HSE06 hybrid DFT gives Mg2ZnO3 in Immm a theoretical band gap of 4.78 eV.
HSE06 hybrid DFT gives hexagonal ordered In0.25Ga0.75Sb0.75As0.25 in P6_3mc a theoretical band gap of 0.33 eV.
HSE06 hybrid DFT predicts that tetragonal ordered Hg0.2Cd0.8Te0.2Se0.8 in I-4 has a theoretical band gap of 1.13 eV.
HSE06+D3 gives rhombohedral Ge1 Sc1 Se3 in R-3 a theoretical band gap of 1.76 eV.
DD-r2SCANH with spin-orbit coupling predicts that tetragonal Ge1 O6 Ti2 in P4_2/mnm has a theoretical band gap of 3.29 eV.
HSE06+D3 predicts that orthorhombic Al1 Br1 O1 in Pca2_1 has a theoretical band gap of 4.46 eV.
HSE06 hybrid DFT predicts that chalcostibite CuSbS2 has a theoretical band gap of 1.61 eV. Experimentally, CuSbS2 (Pnma) has a band gap of 1.5 eV (approximate).
r2SCAN meta-GGA predicts that triclinic B1 La1 N2 in P-1 has a theoretical band gap of 2.47 eV.
DFT (PBEsol) gives BaLaAlTiO6 in P4bm a theoretical band gap of 1.80 eV.
HSE06 hybrid DFT gives tetragonal Ba2 Se4 Zr1 in I4/mmm a theoretical band gap of 0.87 eV.
HSE06+D3 gives tetragonal ordered Cd0.75Zn0.25Te in I-42m a theoretical band gap of 1.83 eV.
HSEsol gives orthorhombic Mg23 S6 Sn1 Te18 in Amm2 a theoretical band gap of 1.25 eV.
G0W0 with spin-orbit coupling gives HfGe4O10 in C2/m a theoretical band gap of 6.35 eV.
r2SCAN meta-GGA gives orthorhombic La2 O6 W1 in Fddd a theoretical band gap of 2.92 eV.
r2SCAN meta-GGA predicts that orthorhombic Al2 Ca1 O6 Th1 in Pmn2_1 has a theoretical band gap of 5.44 eV.
DD-r2SCANH with spin-orbit coupling gives cubic B3 Li1 N6 Na2 Y2 in Pn-3m a theoretical band gap of 4.10 eV.
HSE06 hybrid DFT gives monoclinic Al1 N6 Pa2 Ta1 in P2_1/c a theoretical band gap of 1.69 eV.
r2SCANh predicts that triclinic B1 Cu1 Mg12 S14 in P1 has a theoretical band gap of 3.04 eV.
HSE06 hybrid DFT predicts that titanite-type CaAlTaO5 has a theoretical band gap of 5.62 eV.
r2SCAN+rVV10 gives tetragonal Ba1 Cu1 O3 Sc1 Sr1 Te1 in P4/nmm a theoretical band gap of 1.54 eV.
B3LYP gives TlCu12Al11Te12S12 in P1 a theoretical band gap of 1.26 eV.
HSE06 hybrid DFT gives triclinic Ag6 As6 Gd1 Na1 O24 Sr4 in P1 a theoretical band gap of 3.24 eV.
HSE06 hybrid DFT gives tetragonal C4 Mg1 Sr1 in P4_2/nnm a theoretical band gap of 4.40 eV.
HSE06 hybrid DFT gives KBa2BiI2 in P-3m1 a theoretical band gap of 1.67 eV.